Simulation summary

According to DFT-r2SCAN, Ca₃ZnGa₃ in C2/m (remark: metallic, and in good metals electrons carry most of the heat) has a K/G of 1.59, a vl of 4.66 km/s, a shear wave velocity of 2.73 km/s, an average elastic wave velocity vm of 3.02 km/s, a Debye temperature (ΘD) of 313 K and a theoretical minimum κL of 0.68 W/(m·K).